{"formula": "orthorhombic GaSc2Ge2", "sg": "Immm, #71", "xc": "DFT (r2SCAN)", "Ge–Ge nearest-neighbor distance [Å]": 2.49, "shortest Ga–Ge bond length [Å]": 2.61, "shortest Sc–Ge bond length [Å]": 2.86}
{"formula": "rhombohedral Sn3LiI8", "sg": "R-3m, #166", "xc": "r2SCAN+rVV10", "shortest Li–I bond length [Å]": 3.01, "shortest Sn–I bond length [Å]": 3.11}
{"formula": "rhombohedral PtMn3Nb2", "sg": "R-3m, #166", "xc": "DFT (r2SCAN)", "Mn–Mn nearest-neighbor distance [Å]": 2.52, "shortest Mn–Pt bond length [Å]": 2.54, "shortest Nb–Mn bond length [Å]": 2.96}
{"formula": "Cs2Ag2HfS4", "sg": "C222", "xc": "r2SCAN+rVV10", "shortest Hf–S bond length [Å]": 2.40, "shortest Ag–S bond length [Å]": 2.58, "shortest Cs–S bond length [Å]": 3.56}
{"formula": "orthorhombic Pd6YCa5", "sg": "Cmmm, #65", "xc": "DFT (r2SCAN)", "shortest Y–Pd bond length [Å]": 2.95, "shortest Ca–Pd bond length [Å]": 2.98}
{"formula": "tetragonal Zn3Pd4La2Ge", "sg": "P-4m2, #115", "xc": "DFT (r2SCAN)", "shortest Pd–Zn bond length [Å]": 2.49, "shortest Pd–Ge bond length [Å]": 2.52, "shortest La–Pd bond length [Å]": 3.25}
{"formula": "orthorhombic Ir3TiHf2", "sg": "Immm, #71", "xc": "DFT (r2SCAN)", "shortest Ti–Ir bond length [Å]": 2.59, "shortest Hf–Ir bond length [Å]": 2.74}
{"formula": "monoclinic NpSr2Cs3Se6", "sg": "C2/m, #12", "xc": "r2SCAN+rVV10", "shortest Np–Se bond length [Å]": 2.78, "shortest Sr–Se bond length [Å]": 3.11, "shortest Cs–Se bond length [Å]": 3.53}